AgAuSn8 in C222
functional: DFT-LDA
remark: doubtful: the cell and its end members may not have kept one structure
alloy formation enthalpy from the Ccce parent compounds AuSn4 and AgSn4: 0.456 meV per atom